Calculated properties

Within an independent-particle absorption spectrum (r2SCAN+U, shifted to HSE06's gap), monoclinic lanthanum magnesium titanate (space group P21/c) (gap: HSE06, wavelength: 589, thickness: 500) is found to have a calculated optical absorption edge minus bandgap of 0.15 eV, a 589 nm refractive index of 2.16 and an optical birefringence at 589 nm of 0.028.
Within an independent-particle absorption spectrum (r2SCAN, shifted to G0W0's gap), triclinic In2SiS3 (space group P-1) (gap: G0W0, wavelength: 589, thickness: 500) is found to have a calculated optical absorption edge minus bandgap of 0.29 eV, a 589 nm refractive index of 3.01 and an optical birefringence at 589 nm of 0.300.
Within an independent-particle absorption spectrum (r2SCAN, shifted to HSE06's gap), orthorhombic SrCaGe (space group Pnma) (gap: HSE06, wavelength: 589, thickness: 500) is found to have a calculated optical absorption edge minus bandgap of 0.05 eV, a 589 nm refractive index of 4.33 and an optical birefringence at 589 nm of 0.628.
Zn8In8SbP7S8 (space group P1) (gap: HSE06, wavelength: 589, thickness: 500) was studied in an independent-particle absorption spectrum (r2SCAN, shifted to HSE06's gap), where its calculated optical absorption edge minus bandgap equals 0.18 eV, its 589 nm refractive index equals 2.93 and its optical birefringence at 589 nm equals 0.096.
Within an independent-particle absorption spectrum (r2SCAN, shifted to HSE06's gap), ZrP2O7 (space group Pnnm) (gap: HSE06, wavelength: 589, thickness: 500) is found to have a calculated optical absorption edge minus bandgap of 0.45 eV, a 589 nm refractive index of 1.61 and an optical birefringence at 589 nm of 0.023.
rhombohedral InNbO3 (space group R-3) (gap: HSE06, wavelength: 589, thickness: 500) was studied in an independent-particle absorption spectrum (r2SCAN, shifted to HSE06's gap), where its calculated optical absorption edge minus bandgap equals 0.67 eV, its 589 nm refractive index equals 2.70 and its optical birefringence at 589 nm equals 0.170.
triclinic Hg3Cd8SnS12 (space group P1) (gap: HSE06, wavelength: 589, thickness: 500) was studied in an independent-particle absorption spectrum (r2SCAN, shifted to HSE06's gap), where its calculated optical absorption edge minus bandgap equals 0.39 eV, its 589 nm refractive index equals 2.60 and its optical birefringence at 589 nm equals 0.216.
monoclinic CdSb2Se4 (space group C2/m) (gap: HSE06, wavelength: 589, thickness: 500) was studied in an independent-particle absorption spectrum (r2SCAN, shifted to HSE06's gap), where its calculated optical absorption edge minus bandgap equals 0.27 eV, its 589 nm refractive index equals 4.38 and its optical birefringence at 589 nm equals 1.029.